DFT results

r2SCAN run on tetragonal Mn4Ge (110) surface (I4/m) finished: γ_surf = 1.64 J m⁻²